HSE gives a complex of As incorporated on the Si sublattice and F incorporated on the C sublattice in 4H-SiC (in its lowest form at each charge) (remark: not checked against measurements) a ΔEf (q = 0) at a hydrostatic volume change ΔV/V0 = -1.5% of 190 meV, a ΔEf (q = 0) at a hydrostatic volume change ΔV/V0 = +1.5% of -192 meV, a ΔE_form (-1% strain, uniaxial stress ∥ [100], q = 0, most stable orientation) of -137 meV and a ΔE_form (+1% strain, uniaxial stress ∥ [100], q = 0, most stable orientation) of -105 meV.
r²SCAN molecular dynamics predicts that one impact of a neutral 6.8 eV Xe atom on pristine Pt(111) (incident at 30° from the normal, on a line that passes 0.61 Å from Pt at the top and 0.42 Å from Pt 2.3 Å below the top, slab at 0 K) (remark: not checked against measurements; one trajectory, not a mean) has a kinetic energy Ek of Xe after scattering from the surface of 2.08 eV, a retained energy fraction of reflected Xe of 30.6 %, a polar exit angle θf of scattered Xe, measured from the normal of 28 degrees and an angle through which the reflected Xe projectile is deflected from its original direction of 125 degrees.